First-principles data

At the GGA-PBEsol level, the (11-20) surface of SrMgAu2Ge2 (P-3m1) (4.4 Å film) shows a surface energy per unit area of 0.89 J/m2.
According to PBEsol+D3(BJ), the (100) facet of AsPSr2Zn (P2_1/m) (7.0 Å thick film) has a calculated direct band gap of 0.560 eV.
At the GGA-PBEsol level, AlN6Sc4Y (P3m1) (remark: doubtful: it relaxed to a cell whose proportions differ from the given one's by over 8%) shows a calculated bandgap of 0.00 eV.
According to r²SCAN, AsB2Ge2PSi2 (P-4) has a D_calc of 4.143 g cm⁻³, a mean nearest-neighbour distance of 2.126 Å, a length of lattice vector a of 5.106 Å, a length of lattice vector c of 10.11 Å, an average distance d_avg from As to the 4 nearest atoms of 2.405 Å and an average distance d_avg from P to the 4 nearest atoms of 2.349 Å.
At the r²SCAN level, the (010) facet of FrO4Rb (C2/m) (8.5 Å thick film) shows an electron work function of 3.65 eV.
According to r²SCAN, a W-on-Mo substitution in GaMo6Si (Pm-3) (substituted fraction x = 1/24) has a substitution energy E_sub of 0.33 eV.
According to HSE, the (010) facet of As4BGa2In (Cm) (9.8 Å thick film) has a mean nearest-neighbour distance of 2.276 Å, a film thickness (nucleus to nucleus) of 8.595 Å and a smallest interatomic separation of 2.051 Å.
At the GGA-PBEsol level, the (100) surface of BaLaAu4 (I-4m2) (4.2 Å film) shows a calculated bandgap of 0.00 eV.
According to HSE, a neutral Au-on-Cs antisite in AuBr6Cs2Mn (I4/mmm) (30-atom supercell) has a calculated largest eigenvalue gap in the neighborhood of the Fermi level of 1.173 eV, a calculated gap between the highest occupied and lowest unoccupied levels of 0.650 eV, a net spin magnetic moment per cell of 12 Bohr magnetons and a max. atomic spin moment ms of 4.126 Bohr magnetons.
At the HSE level, a neutral Ni vacancy (site 3 of 3) in Zr2PdNi3In2 (P-4m2) (32-atom cell, from the pure elements) (remark: doubtful: it includes the strain energy of another functional's geometry) shows a defect formation energy of 0.73 eV.
At the r²SCAN-L level, the (010) facet of ClF2GeRb (P2_1/m) (12.0 Å thick film) shows an ionization energy of 6.01 eV.
At the SG4 level, CsRbS4Sc2 (Pm) (remark: doubtful: it includes the strain energy of another functional's geometry) shows a mixing energy relative to CsScS2 and RbScS2 in the R3m structure of 4.236 meV/atom.
According to rVV10, a neutral Se-on-Bi antisite in Bi2Po2Se (R-3m) (35-atom supercell) has a calculated gap between the highest occupied and lowest unoccupied levels of 0.000 eV.
At the LDA level, Ge substituting for Sb (site 2 of 2) in Ga6P3AsSb2 (P3m1) (1 in 6) (remark: doubtful: it includes the strain energy of another functional's geometry) shows a substitution energy E_sub of 0.10 eV.
At the r²SCAN level, Cl substituting for O (4-fold site) in BaCaCuBiO5 (P4mm) (1 in 20) shows a substitution energy E_sub of 1.54 eV.
According to HISS, the (11-20) facet of Al3In2P3Sb2 (R3m) (8.3 Å thick film) has a calculated direct band gap of 2.019 eV.